First-principles data

Within hybrid DFT (HSE06), CdHgMg2Se4 [I-42m, no. 121] is found to have a formation energy of -0.97 eV atom⁻¹. Within DFT (r2SCAN), Ag5Hg2Mg [Pbam, no. 55] is found to have a formation energy of -0.05 eV atom⁻¹. KIn5S7 [P21/m] was studied in DFT (r2SCAN), where its formation energy equals -0.89 eV atom⁻¹. Ge16O48Sn7W [C2, no. 5] was studied in DFT (r2SCAN), where its formation energy equals -1.75 eV atom⁻¹.